Formula & Symmetry & Case & Method & Remark & Result & lab value \\
\hline
rhombohedral Mg$_{2}$AlNbO$_{6}$ & R3, No. 146 & substitutional Fe impurity at the Mg site (site 2 of 2), substitution level 1/8 & PBE & - & lattice constant a 5.093 Å; lattice constant c 13.99 Å; mean distance from the doped site to its 6 nearest neighbours 2.141 Å; change in volume per atom 0.214 % & - \\
orthorhombic TiTaAl$_{4}$ & Amm2, No. 38 & (010) slab, film thickness 5.9 Å & LDA & - & density of states within about 0.2 eV of the Fermi level 0.613 states/eV per atom & - \\
rhombohedral Bi & R-3m & (0001) surface, 3.9 Å film & r²SCAN & - & electron affinity 4.10 eV & - \\
In2Sn & C2/m & (010) surface, 8.4 Å film & PBEsol & - & work function 3.97 eV & - \\
rhombohedral TlBiSeTe & R3m, No. 160 & (11$\bar{2}$0) slab, film thickness 8.7 Å & LDA & - & mean distance to the nearest neighbour 2.832 Å; distance between the film's outermost nuclei 6.534 Å; shortest distance between two atoms 2.699 Å & - \\
cubic aluminum arsenide & - & (110) slab, film thickness 18.2 Å & HSE06@PBE & - & ionization energy 5.73 eV & AlAs (F-43m): ionisation energy = 6 eV \\
HfZrO4 & Pc & neutral Zr vacancy, 24-atom cell & PBE & - & net spin moment of the cell 4 μB; largest spin moment on one atom 0.715 μB & - \\
goethite (HFeO2) & Pnma & neutral H interstitial, 32-atom cell & HSEsol & - & calculated widest gap near the Fermi level 1.381 eV; calculated gap between filled and empty levels 0.679 eV; net spin moment of the cell 1 μB; largest spin moment on one atom 4.180 μB & - \\
monoclinic TaMoSe$_{2}$S$_{2}$ & Cm, No. 8 & ultrathin sheet, 1-layer & PBE+D3(BJ) & - & cleavage energy 0.61 J/m2 & - \\
monoclinic Mo$_{3}$Ni$_{2}$ & C2/m, No. 12 & - & PET-OMat-S (machine-learned potential) & - & bulk modulus 231 GPa & - \\
α-cobalt & P6$_{3}$/mmc, No. 194 & (0001) slab, film thickness 17.8 Å & PBEsol & - & net moment 1.60 μB/atom & - \\
β-lead fluoride & - & (111) slab, film thickness 10.2 Å & LDA & - & ionization energy 6.92 eV & - \\
NbNiSi & F-43m & (110) surface, 9.9 Å film & optB88-vdW & doubtful: it includes the strain energy of another functional's geometry & surface energy 1.93 J/m2 & - \\
rock-salt zirconium nitride & Fm$\bar{3}$m, No. 225 & (001) slab, film thickness 13.7 Å & PW91 & - & work function 2.02 eV & ZrN (Fm-3m): work function = 3.9 eV \\
trigonal AgInSn & P3m1, No. 156 & (11$\bar{2}$0) slab, film thickness 8.7 Å & r²SCAN+D3(BJ) & doubtful: it includes the strain energy of another functional's geometry & surface energy 0.62 J/m2 & - \\
monoclinic Sc$_{2}$GeSiO$_{7}$ & Cm, No. 8 & - & PBEsol & - & mean electronic relative permittivity 3.725; long-wavelength refractive index (mean over directions) 1.930 & - \\
orthorhombic TiW$_{7}$ & Cmmm, No. 65 & - & r²SCAN+D3(BJ)-ATM & - & density of states within about 0.4 eV of the Fermi level 0.543 states/eV per atom & - \\
orthorhombic CaHgF$_{4}$ & Cmmm, No. 65 & (100) slab, film thickness 10.9 Å & PBE+D3 & - & surface energy 0.57 J/m2 & - \\
guanajuatite (bismuth selenide) & - & ultrathin sheet, 2 layers thick & HSE06@PBE & - & electron affinity 4.15 eV & - \\
InBi & P4/nmm & (001) surface, 9.8 Å film & LDA & doubtful: it includes the strain energy of another functional's geometry & surface energy 0.37 J/m2 & - \\
wolframite-type scandium tantalate & P2/c, No. 13 & (010) slab, film thickness 11.3 Å & PBEsol & - & ionization energy 7.04 eV & - \\
monoclinic Ga$_{2}$Al$_{3}$P$_{2}$As$_{3}$ & Cm, No. 8 & - & PET-OMat-S (machine-learned potential) & - & shear modulus (Hill average) 42.00 GPa; Young's modulus (Hill average) 104.8 GPa; Poisson's ratio (Hill average) 0.248; Vickers hardness (empirical estimate) 6.343 GPa; longitudinal speed of sound in a polycrystal 5.781 km/s; transverse speed of sound in a polycrystal 3.348 km/s & - \\
monoclinic MgZnSi$_{2}$N$_{4}$ & Pc, No. 7 & - & PBE & doubtful: it includes the strain energy of another functional's geometry & energy of formation -0.92 eV/atom & - \\
HfO2 & P42/nmc & - & PBEsol & - & lattice constant a 3.552 Å; lattice constant c 5.131 Å; density 10.80 g/cm³; mean distance to the nearest neighbour 2.057 Å; mean distance from Hf to its 4 nearest neighbours 2.057 Å & HfO2 (phase not stated): density = 10 g/cm³ \\
tetragonal CoAg & P4/nmm, No. 129 & - & PBEsol & - & longitudinal speed of sound in a polycrystal 4.694 km/s; transverse speed of sound in a polycrystal 2.329 km/s; elastic Debye temperature 325.6 K & - \\
trigonal K$_{2}$PtC$_{2}$ & P$\bar{3}$m1, No. 164 & (11$\bar{2}$0) slab, film thickness 12.7 Å & LDA & - & electron affinity 2.16 eV & - \\
trigonal Fe$_{3}$CoPtNi & P3m1, No. 156 & neutral Co-on-Fe antisite defect (next to 3 Co, 6 Fe, 3 Ni and 2 Pt), calculated in a cell of 36 atoms & LDA & doubtful & net spin moment of the cell 57.58 μB & - \\
RuNiSi2 & P21 & (001) surface, 9.1 Å film & PW91 & - & work function 4.45 eV & - \\
TiCrC2 & R-3m & neutral Ti-on-Cr antisite, 28-atom cell & rSCAN & - & density of states within about 0.4 eV of the Fermi level 0.485 states/eV per atom & - \\
monoclinic Ti$_{4}$Ge$_{3}$Si$_{5}$ & C2, No. 5 & substitutional Al impurity at the Ge site (site 2 of 3), substitution level 1/9 & r²SCAN & - & density of states within about 0.4 eV of the Fermi level 0.362 states/eV per atom & - \\
monoclinic Sn$_{2}$Ge$_{2}$SSe$_{3}$ & Pm, No. 6 & ultrathin sheet, 1-layer & rev-vdW-DF2 & - & mean distance to the nearest neighbour 2.591 Å; height between the outermost atoms 8.341 Å; lattice constant a 4.006 Å; lattice constant b 4.392 Å & - \\
trigonal TiTaN$_{2}$ & P$\bar{3}$m1, No. 164 & neutral vacant N site, 36-atom cell, μ$_{i}$ = μ$_{i}$(pure element) & r²SCAN+SOC & doubtful: it includes the strain energy of another functional's geometry & defect formation energy 3.66 eV & - \\